Calculated properties

- Ca₂AgAuPb₄ (P-4m2, no. 115): BEEF-vdW (remark: doubtful: it includes the strain energy of another functional's geometry) ΔH_mix relative to CaAgPb₂ (P4/nmm) and CaAuPb₂ (P4/nmm) 0.052 meV/atom